DFT results

Calculations on N2O* → N2* + O* on acac-precovered Mo(110) (2.3 acac/nm²) (1.75 nm² cell, acac: acetylacetonate) with harmonic transition-state theory on rev-vdW-DF2 (remark: this method missed its lab check on clean surfaces' barriers; the layer has a lower arrangement that the search missed; the layer rearranges into a higher form than its reference, and a lower one may exist) yield a log₁₀ of the reaction probability per gas-surface collision at 300 °C, without blocking by the layer of 0.0.